Simulation summary

- Cr<sub>3</sub>Fe<sub>3</sub>Ge<sub>2</sub>B [#189], double counting: fixed, bands: r2scan, kelvin: 600: r2SCAN+DMFT at 600 K with a fixed double counting, paramagnetic PM-state E<sub>gap</sub> (DMFT) 0.0 eV, long-time local moment from DMFT 1.47 μ_B, DMFT instantaneous local magnetic moment 2.45 μ_B
- Al<sub>2</sub>MoO<sub>5</sub> [#2]: r2SCAN crystal density 4.63 g/cm³, decomposition energy (negative if stable) 87 meV/atom, cohesive energy 6.15 eV per atom
- K<sub>2</sub>SrRu<sub>2</sub>O<sub>7</sub> [#139]: r2SCAN rigidity modulus 52 GPa, E 133 GPa
- FeNi<sub>2</sub>Ge<sub>3</sub> [#62], (031) surface plane: r2SCAN E<sub>surf</sub> 1.36 J m-2